| compound | space group | case | theory | remark | energy of formation [eV/atom] |
|---|---|---|---|---|---|
| Y4Ag4Se3STe4 | Pm | - | GGA-PBEsol | - | -1.1 |
| Lu8O8H5F3 | R3m | - | r2SCAN+rVV10 | - | -3.1 |
| Co5NiCu | R3m | - | r2SCAN meta-GGA | - | 0.0 |
| Fe3Ga2Ge4 | Cmcm | - | GGA-PBEsol | - | -0.2 |
| Ag2SnS2Te | Cmc21 | - | r2SCAN meta-GGA | - | -0.3 |
| Cd2SnSeS3 | P1 | - | GGA-PBEsol | - | -0.5 |
| Sc2Ag2C | R-3m | - | r2SCAN+rVV10 | - | -0.4 |
| IrCo11 | P-6m2 | - | TM | doubtful: it includes the strain energy of another functional's geometry | 0.0 |
| BaSrScBiO6 | R3 | - | DFT-LDA | doubtful: it includes the strain energy of another functional's geometry | -2.8 |
| Ti2TaSi6 | C222 | - | WC | doubtful: it includes the strain energy of another functional's geometry | -0.6 |
| Cr3Mn4 | I4/mmm | - | rev-vdW-DF2 | doubtful: it includes the strain energy of another functional's geometry | 0.0 |
| NbWMn4 | P-3m1 | - | PET-OMat-S (machine-learned potential) | - | -0.2 |
| CaScSe2 | P4/mmm | - | OFR2 | doubtful: it includes the strain energy of another functional's geometry | -1.9 |
| Hf2TiNi2 | Immm | - | DFT-LDA | doubtful: it includes the strain energy of another functional's geometry | -0.3 |
| CaPdPtGe2 | I-4m2 | - | HSE06 hybrid DFT | doubtful: it includes the strain energy of another functional's geometry | -0.8 |
| Sb6S4Te5 | C2/m | 2D sheet, 1 layer thick | PET-MAD-S 1.6+D3(BJ) (machine-learned potential) | - | -0.1 |